DFT results

RPBE//rev-vdW-DF2 gives the reaction Mo(CH2CHCH2)(CO)* → Mo(CH2CHCH2)* + CO* on Mo(321) (remark: the saddle has no imaginary mode on a rigid slab) a forward barrier Ea,fwd, referenced to the adsorbed reactant of 0.73 eV.
RPBE//rev-vdW-DF2 predicts that CCH2CH2CCCHCHC* → CCH2CH2C* + CCHCHC* on Ru(0001) has a forward barrier Ea,fwd, referenced to the adsorbed reactant of 0.68 eV.
rev-vdW-DF2 predicts that the reaction Si2H6* → SiH3SiH2* + H* on Si-terminated tetragonal MoSi2(112) precovered with 16.9 Si per nm² (1.24 nm² cell) (remark: this method missed its lab check on clean surfaces' barriers; the surface itself rearranges; the layer rearranges into a lower form than its reference; the layer has a lower arrangement that the search missed; counts from the reactant's rearranged layer) has a forward barrier Ea,fwd, referenced to the adsorbed reactant of 0.35 eV and an activation barrier for the back reaction starting from separately adsorbed products of 1.68 eV.
rev-vdW-DF2 gives the reaction Ir(EtCp)(CO)2* → Ir(CO)2* + (EtCp)* on Ir(111) (remark: this method missed its lab check) a forward barrier Ea,fwd, referenced to the adsorbed reactant of 0.39 eV and an energy of the activated complex relative to the reactant in the gas phase of -3.24 eV.
RPBE//rev-vdW-DF2 gives CH3C(O)NC* → CH3CO* + CN* on Rh(111) a forward barrier Ea,fwd, referenced to the adsorbed reactant of 1.33 eV.
r2SCAN+rVV10//rev-vdW-DF2 predicts that the reaction SiI* → I* + Si* on Ni/Si-terminated NiSi(010) (axes b < a < c) (remark: the same calculation in rev-vdW-DF2 missed its lab check; the saddle is mainly another motion than the bond's breaking) has a forward barrier Ea,fwd, referenced to the adsorbed reactant of 0.36 eV.